CaIn2Se4 in I422 was studied in r2SCAN+rVV10, where its electron effective mass in the ab plane equals 0.67 mₑ and its electron effective mass along [001] equals 0.17 mₑ.